Simulation summary

diamond cubic silicon, vacancy–H defect pair (V_Si–H_i), charge 0, spin 1/2, about Cs symmetry, nucleus: Si with 3 Si at 2.35 to 2.49 Å, 3.72 Å from the atom with the most spin, mean of 2 alike by HSE06 hybrid DFT (remark: the isotropic part lacks core polarization) -> isotropic ²⁹Si hyperfine coupling a -26.9 MHz, axial ²⁹Si hyperfine coupling b (A∥ = a + 2b) -1.82 MHz